First-principles data

formula & symmetry & system & theory & formation enthalpy [eV atom⁻¹] & observed \\
\hline
MoSn$_2$Te$_5$ & P3, no. 143 & - & r2SCAN+rVV10 & -0.2 & - \\
AgP$_2$ & P2$_1$/c, no. 14 & - & r²SCAN & -0.1 & formation enthalpy -44.8 kJ/mol (298 K, relative to white phosphorus) \\
AgBaP & P$\bar{6}$m2, no. 187 & - & HSEsol & -0.8 & - \\
CsMn2SbBr2 & Pnma & - & r²SCAN & -1.0 & - \\
CuTiSr & Imma, no. 74 & - & r²SCAN & 0.3 & - \\
TiSiTe$_3$ & P$\bar{1}$, no. 2 & - & r²SCAN & -0.5 & - \\
InScPt$_2$Te$_5$ & P3m1, no. 156 & - & r2SCAN+rVV10 & -0.6 & - \\
Au$_3$YO$_6$ & P2$_1$/c, no. 14 & - & r²SCAN & -1.2 & - \\
Re$_3$La$_2$O$_9$ & P6$_3$/m, no. 176 & - & HSE06 & -2.2 & - \\
CsKAg4Te2Se & P4/nmm & - & r2SCAN+rVV10 & -0.5 & - \\
Sn$_2$CuO$_3$ & P2$_1$/c, no. 14 & - & r2SCAN+rVV10 & -1.4 & - \\
MoBe12 & I4/mmm & - & r²SCAN & -0.1 & - \\
CuGe$_2$N$_3$ & Cmc2$_1$, no. 36 & NM calculation & r²SCAN & 0.0 & - \\
KP3I4 & P-1 & - & r2SCAN+rVV10 & -0.4 & - \\
TaRhCu & Cmcm & - & r²SCAN & -0.4 & - \\
SnBe$_4$S$_4$ & Imm2, no. 44 & - & r2SCAN+rVV10 & -1.0 & - \\